DFT results

vdW-DF-cx gives Bi4GeS7 (P21/m) a density of 6.50 g/cm³ and a signed distance to the hull of all other phases (positive above) of 37 meV atom⁻¹.

DFT (r2SCAN) gives CoRh₂Zn (No. 225) a density of 10.39 g/cm³.

DFT (r2SCAN) predicts that Y₃PON₄ (No. 140) has a density of 5.74 g/cm³, a signed distance to the hull of all other phases (positive above) of -15 meV atom⁻¹ and a crystal binding energy relative to isolated atoms of 6.24 eV atom⁻¹.

revTPSS gives Cu2VI5 (Cm) a density of 5.48 g/cm³ and an electronic density of states at the Fermi level N(EF) of 0.55 per eV per atom.

r2SCAN+rVV10 gives Sr₂Pa₂O₇ (No. 227) a density of 6.89 g/cm³, a signed distance to the hull of all other phases (positive above) of 75 meV atom⁻¹ and a crystal binding energy relative to isolated atoms of 7.10 eV atom⁻¹.

DFT (r2SCAN) predicts that Ce4N3 (Pm-3m) has a density of 7.74 g/cm³, a crystal binding energy relative to isolated atoms of 5.72 eV atom⁻¹ and an electronic density of states at the Fermi level N(EF) of 0.645 per eV per atom.

DFT (r2SCAN) predicts that Pt₂PbSb (No. 59) has a density of 13.82 g/cm³, a signed distance to the hull of all other phases (positive above) of 0 meV atom⁻¹, a crystal binding energy relative to isolated atoms of 4.57 eV atom⁻¹ and an electronic density of states at the Fermi level N(EF) of 0.47 per eV per atom.

r2SCAN+rVV10 predicts that Cs₇AsTe₂ (No. 10) has a density of 4.10 g/cm³ and a crystal binding energy relative to isolated atoms of 2.27 eV atom⁻¹.

DFT (r2SCAN) gives LiCaB9 (C2/m) a density of 2.22 g/cm³, a signed distance to the hull of all other phases (positive above) of 18 meV atom⁻¹ and a crystal binding energy relative to isolated atoms of 5.78 eV atom⁻¹.

DFT (r2SCAN) gives Sc₃SiB₄ (No. 47) a density of 3.67 g/cm³, a signed distance to the hull of all other phases (positive above) of 118 meV atom⁻¹, a crystal binding energy relative to isolated atoms of 5.97 eV atom⁻¹ and an electronic density of states at the Fermi level N(EF) of 0.31 per eV per atom.

DFT (r2SCAN) predicts that SiB₆ (No. 166) has a density of 2.16 g/cm³, a signed distance to the hull of all other phases (positive above) of 103 meV atom⁻¹ and a crystal binding energy relative to isolated atoms of 5.90 eV atom⁻¹. In experiments on SiB6 (phase not stated), the density is 2.43 g/cm³.

r2SCAN+rVV10 gives PbSnI₆ (No. 164) a density of 4.93 g/cm³, a signed distance to the hull of all other phases (positive above) of 22 meV atom⁻¹ and a crystal binding energy relative to isolated atoms of 2.42 eV atom⁻¹.

DFT-PBEsol gives HfTl (No. 63) a density of 14.20 g/cm³, a signed distance to the hull of all other phases (positive above) of 145 meV atom⁻¹ and an electronic density of states at the Fermi level N(EF) of 0.68 per eV per atom.

DFT (r2SCAN) gives Hf₃Zr₃Mo₄N₆S₈Br₃F₃ (No. 143) a density of 5.64 g/cm³ and a crystal binding energy relative to isolated atoms of 5.69 eV atom⁻¹.

DFT (r2SCAN) gives V₅O₁₂ (No. 59) a density of 3.50 g/cm³, a signed distance to the hull of all other phases (positive above) of 45 meV atom⁻¹, a crystal binding energy relative to isolated atoms of 5.84 eV atom⁻¹ and an electronic density of states at the Fermi level N(EF) of 0.20 per eV per atom.

DFT (r2SCAN) gives LiAuAl₂ (No. 225) a density of 7.19 g/cm³, a signed distance to the hull of all other phases (positive above) of 95 meV atom⁻¹, a crystal binding energy relative to isolated atoms of 3.43 eV atom⁻¹ and an electronic density of states at the Fermi level N(EF) of 0.17 per eV per atom.

r2SCAN+rVV10 predicts that beta-InSe (P63/mmc) has a density of 5.44 g/cm³, a signed distance to the hull of all other phases (positive above) of -41 meV atom⁻¹ and a crystal binding energy relative to isolated atoms of 3.33 eV atom⁻¹. In experiments on it, the density is 5.55 g/cm³ (hexagonal).

DFT (r2SCAN) predicts that NbCu₄In₅ (No. 123) has a density of 8.39 g/cm³, a signed distance to the hull of all other phases (positive above) of 110 meV atom⁻¹, a crystal binding energy relative to isolated atoms of 3.37 eV atom⁻¹ and an electronic density of states at the Fermi level N(EF) of 0.32 per eV per atom.

DFT (r2SCAN) gives YNi6Pt24Pb (P4/mmm) a density of 18.27 g/cm³, a crystal binding energy relative to isolated atoms of 5.54 eV atom⁻¹ and an electronic density of states at the Fermi level N(EF) of 0.90 per eV per atom.

DFT-PBEsol gives Sc₃Zn₂AlN (No. 227) a density of 4.75 g/cm³, a signed distance to the hull of all other phases (positive above) of -4 meV atom⁻¹ and an electronic density of states at the Fermi level N(EF) of 0.55 per eV per atom.

r2SCAN+rVV10 predicts that ZnBePN₃ (No. 9) has a density of 4.54 g/cm³, a signed distance to the hull of all other phases (positive above) of 12 meV atom⁻¹ and a crystal binding energy relative to isolated atoms of 4.82 eV atom⁻¹.

r2SCAN+rVV10 predicts that BC₃₅N₂ (No. 8) has a density of 2.28 g/cm³, a signed distance to the hull of all other phases (positive above) of 37 meV atom⁻¹, a crystal binding energy relative to isolated atoms of 7.56 eV atom⁻¹ and an electronic density of states at the Fermi level N(EF) of 0.02 per eV per atom.

DFT (r2SCAN) predicts that Mg3Ag (P63/mmc) has a density of 3.79 g/cm³, a signed distance to the hull of all other phases (positive above) of 20 meV atom⁻¹, a crystal binding energy relative to isolated atoms of 2.11 eV atom⁻¹ and an electronic density of states at the Fermi level N(EF) of 0.29 per eV per atom.

DFT (r2SCAN) predicts that Mg₁₀V₂O₁₃ (No. 2) has a density of 3.83 g/cm³, a signed distance to the hull of all other phases (positive above) of 30 meV atom⁻¹ and a crystal binding energy relative to isolated atoms of 5.42 eV atom⁻¹.